First-principles data

We ran r2SCAN+rVV10 on AgInSe2(110) on Ca2SiO4(100) and found that its work of separation is 0.756 J/m², its shortest distance across is 2.19 Å and its interface dipole is 2.93 eV.
When Cu2GeS3(010) on InAs(110) is calculated with r2SCAN+rVV10, the work of separation is 0.634 J/m², the shortest distance across is 2.30 Å and the interface dipole is 0.885 eV.
When CdSnP2(110) on BiInO3(100) is calculated with r2SCAN+rVV10, the work of separation is 1.16 J/m², the shortest distance across is 2.01 Å and the interface dipole is 0.0547 eV.
When Ba2ZrS4(001) on ferroelectric orthorhombic HfO2(100) is calculated with r2SCAN+rVV10, the work of separation is 1.02 J/m², the shortest distance across is 2.63 Å and the interface dipole is -1.60 eV.